## InAlN2 in I41/amd
PBE results
volume: 10.9 Å³/atom

## ordered GaP₀.₅As₀.₅ in P3m1
PBE results
density: 4.580 g/cm³
mean distance to the nearest neighbour: 2.414 Å
lattice constant a: 3.964 Å
lattice constant c: 6.537 Å
mean distance from the Ga site to its 4 nearest neighbours: 2.436 Å

## rock-salt tin telluride in Fm3̄m, -2% (110) biaxial strain
revPBE results
energy relative to the unstrained cell: 6.604 meV/atom
mean in-plane stress, positive in tension: -1.609 GPa

## cubic tantalum carbide, -3% uniaxial deformation along [111], cell otherwise fixed
PBEsol results
density of states within about 0.2 eV of the Fermi level: 0.299 states/eV per atom
mean Fermi velocity: 9.745 10⁵ m/s
energy relative to the unstrained cell: 18.28 meV/atom
uniaxial stress, positive in tension: -18.30 GPa